DFT results

bare W(110) versus amorphous Si3N4 with surface densities of 4.3 nm⁻² NH2 and 4.3 nm⁻² NH, initial uptake of MoCl5 after the inhibitor butyl(dimethylamino)dimethylsilane (100 Pa; a full layer wherever it stays), P_prec = 10 Pa | transition-state theory on rev-vdW-DF2//r2SCAN+rVV10 (no better than guessing on published processes) (remark: this method missed its lab check on sticking probabilities; first steps on ideal surfaces, not a film's selectivity; one patch of a glass that a learned potential made; the slab has a lower form; this approach missed its lab check on selectivity; uptake on Si3N4 may be too high; uptake on W(110) is rough) | log10 of the W(110)/Si3N4 uptake rate ratio at 250 °C: 0.0 | log10 of the W(110)/Si3N4 uptake rate ratio at 400 °C: 0.5